Computed values

Mo$_2$RhPd (P4/mmm) / r2SCAN / elastic constant (C11) 543 GPa / elastic constant (C12) 73.2 GPa / elastic constant (C13) 189 GPa / elastic constant (C33) 411 GPa / elastic constant (C44) 160 GPa / elastic constant (C66) 57.4 GPa
Ca$_2$Ni$_2$Al$_3$ (C2/m) / r2SCAN / elastic constant (C44) 80.8 GPa / elastic constant (C55) 36.6 GPa / elastic constant (C66) 38.1 GPa / elastic constant (C15) -11.1 GPa / elastic constant (C25) -0.8 GPa / elastic constant (C35) 27.6 GPa
CaLaMgSn (F$\bar{4}$3m) / r2SCAN / elastic constant (C11) 50.5 GPa / elastic constant (C12) 35.1 GPa / elastic constant (C44) 39.9 GPa
La$_3$Ni$_2$Ge$_4$ (C2/m) / r2SCAN / elastic constant (C44) 46.4 GPa / elastic constant (C55) 51.1 GPa / elastic constant (C66) 46.9 GPa / elastic constant (C15) -9.4 GPa / elastic constant (C25) -10.0 GPa / elastic constant (C35) -11.9 GPa
Sc2Si3 (Fdd2) / r2SCAN / elastic constant (C11) 212 GPa / elastic constant (C12) 59.9 GPa / elastic constant (C13) 67.0 GPa / elastic constant (C22) 179 GPa / elastic constant (C23) 80.0 GPa / elastic constant (C33) 169 GPa
C$_{24}$H$_{24}$I$_2$S$_2$Si$_2$ (P$\bar{1}$) / r2SCAN+rVV10 / elastic constant (C11) 12.1 GPa / elastic constant (C12) 9.8 GPa / elastic constant (C13) 8.8 GPa / elastic constant (C22) 13.4 GPa / elastic constant (C23) 9.0 GPa / elastic constant (C33) 20.6 GPa
Ca2FeNb2O8 (C2/c) / r2SCAN+U / elastic constant (C46) -0.3 GPa
Sc$_3$ZnIn$_2$ (P4/mmm) / r2SCAN / elastic constant (C11) 102 GPa / elastic constant (C12) 60.9 GPa / elastic constant (C13) 65.7 GPa / elastic constant (C33) 93.0 GPa / elastic constant (C44) 70.1 GPa / elastic constant (C66) 67.0 GPa
Zr$_2$RuCu (P4/mmm) / r2SCAN / elastic constant (C11) 245 GPa / elastic constant (C12) 103 GPa / elastic constant (C13) 118 GPa / elastic constant (C33) 248 GPa / elastic constant (C44) 60.1 GPa / elastic constant (C66) 23.8 GPa
V9Mn2 (C2/m) / r2SCAN / elastic constant (C46) -33.5 GPa
LaNb$_2$Ge$_2$ (I4/mmm) / r2SCAN / elastic constant (C11) 152 GPa / elastic constant (C12) 132 GPa / elastic constant (C13) 71.1 GPa / elastic constant (C33) 211 GPa / elastic constant (C44) 90.7 GPa / elastic constant (C66) 90.5 GPa
Li2NiGe3O8 (P4332) / r2SCAN+U / elastic constant (C11) 226 GPa / elastic constant (C12) 109 GPa / elastic constant (C44) 113 GPa